According to r2SCAN+rVV10, a surface In atom (bonded to 3 O; 0.9 Å below the adsorbate-free surface's top heavy atom) beside reacted AlMe2Cl (split into CH3AlCl (on O) and CH3 (on O)) on pristine surface of amorphous InGaZnO4 (adsorbed at an areal density of 0.86/nm²) (remark: one small patch, and a learned potential made the glass; other products may be lower) has a length of the shortest indium–oxygen bond of 2.05 Å and a maximum bond distance r_max(In–O) of 2.20 Å.